ordered Pd2In0.5Ga2.5 in Cm, No. 8 | GGA-PBEsol | average volume per atom: 16.7 A^3/atom
Zn2Cd2SSeTe2 in P-4 | GGA-PBEsol | average volume per atom: 26.8 A^3/atom